ωB97M-V//r2SCAN+rVV10 with a CCSD(T) cluster correction predicts that the reaction O-SiH2I* + NH3 → O-SiH2(NH2)* + HI (co-reactant's ligand exchange; following O-H* + SiH2I2 → O-SiH2I* + HI; the grafted Si is bonded to one O of the surface) on OH-terminated α-cristobalite SiO2(101), 4.9 single SiOH/nm² (1.63 nm² supercell) (remark: r2SCAN+rVV10 missed its lab check on barriers; a lower path may exist; the saddle covers only part of the step) has an activation energy from the adsorbed state of 0.66 eV, a TS energy vs. separated reactants of 0.02 eV, a reverse reaction barrier measured from an intermediate of 0.53 eV and an effective energy barrier including the desorption step (largest climb from any state to any later state) of 0.66 eV.

RPBE//r2SCAN+rVV10 gives the reaction GeH4(g) + Cl* → H* + GeH3Cl(g) (exchange with a surface group; the two bonds swap partners) at a surface Si atom on Cl-covered Si(001)-2×1 (2.36 nm² cell) (remark: not checked against measurements) an activation energy from the adsorbed state of 2.07 eV, a TS energy vs. separated reactants of 2.19 eV, a reverse barrier from the adsorbed products of 1.16 eV and an effective energy barrier including the desorption step (largest climb from any state to any later state) of 2.19 eV.